Calculated properties

r2SCAN+rVV10 predicts that hexagonal MoTe (P6_3/m, No. 176) has a volumetric mass density of 7.05 g/cm^3, an energy above the lowest-energy combination of other phases of 3 meV per atom, a cohesive energy of the solid of 4.50 eV atom⁻¹ and an electronic DOS g(E_F) of 0.38 per eV per atom.